Computed values

formula	system	method	remark	energy of reaction of ½Cl2 with the oxygen vacancy of charge 0 to give a filled site of charge +1 (Fermi level at the bottom of the conduction band, negative if energetically favourable) [eV]	energy of reaction of ½Cl2 with the oxygen vacancy of charge +2 to give a filled site of charge +1 (Fermi level at the bottom of the conduction band, negative if energetically favourable) [eV]
substitutional Cl at the O site in low-density amorphous InGaZnO4 (ρ = 5.24 g/cm³)	O site with d(O–Ga) = 1.82 Å, d(O–Zn) = 1.90 Å, d(O–In) = 2.11 Å in the defect-free cell	HSE06	a learned potential made the glass; not checked against measurements; one site in one model	-1.74	-2.70